Computed values

| formula | space group | system | functional | remark | result |
|---|---|---|---|---|---|
| appearance of H⁺ from gaseous AlH3(CO) under electron impact (co-products: AlH2(CO) + 2 e⁻) | - | - | PBE0-D3(BJ)//ωB97X-D3(BJ) | not checked against measurements | thermodynamic threshold energy at 0 K 16.56 eV |
| α-Al2O3 | - | nearest-neighbor C_O–Ge_Al pair, charge -1, atom: C with 1 Ge at 1.78 Å and 3 Al at 1.86 to 1.93 Å, part of the defect | r²SCAN | - | net Bader charge on C in the ground state -2.31 e |
| o-HfO2 | Pca21, orthorhombic | N_i diffusion, path: the lowest for long-range travel along one line, charge -3 | r²SCAN | depends on the cell's size; a rival form or path lies close; not checked against measurements | activation volume for migration (positive when the barrier increases with pressure) -2.6 Å³; slope of migration energy vs. tensile biaxial strain in the (001) plane 144 meV/%; strain derivative of the migration barrier for uniaxial stress along [100] (tensile strain positive) 71 meV/% |
| cubic Ca3Ir4Si4 | I-43m, cubic | r2SCAN structure | r²SCAN with spin–orbit coupling | - | G/A (ballistic) across (001) 0.205 ×10¹⁵ S/m²; G/A (ballistic) across (110) 0.212 ×10¹⁵ S/m²; G/A (ballistic) across (111) 0.214 ×10¹⁵ S/m² |
| interstitial N at the coincidence interface of B20 CoSi(001) with Ru(0001) | - | one solute atom per 0.96 nm², matched at 5:15 surface cells, rotated by 11.6°, Ru strained by 2.5% and -1.4% | PBEsol | not checked against measurements; an idealized interface, with no sites tried inside the Ru; the interface was relaxed in a higher electronic state | most negative segregation energy from an interstitial site in bulk CoSi (negative if segregation is favoured) -2.33 eV |
| antipolar orthorhombic Pbca Hf0.75Zr0.25O2 with an uncompensated oxygen-vacancy concentration of 4.69% of O sites | - | stress-free, one quasi-random Hf24Zr8O61 cell | r²SCAN+rVV10 | - | ECN(Hf) 6.7; mean bond length around Hf 2.132 Å; ECN(Zr) 5.9; mean bond length around Zr 2.140 Å; ECN(O) 3.4; mean bond length around O 2.132 Å |
| amorphous InGaZnO4 | - | O atom (bonded to 2 Ga and 1 Zn; to 1 In, 2 Ga and 1 Zn without the defect; 3.03 Å from the defect) at an O vacancy holding two H (charge +2; as one H on metal and a hydroxyl; the missing O was bonded to 2 In and 1 Zn; nearest metals In at 2.0 Å, In at 2.3 Å, Zn at 2.7 Å, Ga at 3.4 Å and Ga at 3.6 Å) | r²SCAN | such values missed their lab check; a learned potential made the glass; the structure isn't a minimum in HSE06 | oxygen-17 quadrupolar coupling C_Q 4.69 MHz; η_Q 0.86 |
| one Ru interstitial in carbon-doped oxide (SiCOH) with one in four bridges being CH2 | - | Fermi level at mid-gap | DD-PBE0 on r²SCAN geometries | not checked against measurements; the glass is a bond-switching model | charge state with the lowest formation energy 1 e |